1. amorphous 1:3:6 indium-gallium-zinc oxide, O atom (neighbours Ga at 1.82 Å (which has 4 O), Ga at 1.87 Å (4 O), Zn at 2.01 Å (4 O); 2.41 Å from the defect) at interstitial H (charge -1; as H on metal; nearest metals Ga at 1.7 Å, Zn at 1.8 Å, Ga at 2.2 Å, Ga at 2.6 Å and In at 3.5 Å): r2SCAN (remark: such values missed their lab check; a learned potential made the glass; usually not the lowest form at this charge) C_Q(¹⁷O) 5.16 MHz, asymmetry parameter of the nuclear quadrupole interaction 0.17
2. In-Ga-O in the amorphous phase (In:Ga at. ratio 1:1), O atom (bonded to 2 In and 2 Ga at 1.94 to 2.23 Å), defect-free, quenched sample 3: HSE06 on r2SCAN geometries (remark: such values missed their lab check; a learned potential made the glass) C_Q(¹⁷O) 2.40 MHz
3. amorphous 5:1:3 indium-gallium-zinc oxide, O atom (bonded to 3 In; 3.66 Å from the defect) at an O vacancy holding one H (charge -1; as H on metal; the missing O was bonded to 3 In and 1 Zn; nearest metals In at 1.9 Å, Zn at 2.3 Å, In at 2.3 Å, In at 2.5 Å and In at 3.7 Å): HSE06 on r2SCAN geometries (remark: such values missed their lab check; a learned potential made the glass; it may ionize in a larger cell; metals trap two of the electrons, and in HSE06 such forms are almost never as stable as charge +1) C_Q(¹⁷O) 6.32 MHz
4. amorphous InGaZnO4 of low density (4.75 g/cm³), O atom (bonded to 1 In, 1 Ga and 2 Zn at 1.86 to 2.31 Å), defect-free, quenched sample 5: r2SCAN (remark: such values missed their lab check; a learned potential made the glass) C_Q(¹⁷O) 3.45 MHz, asymmetry parameter of the nuclear quadrupole interaction 0.68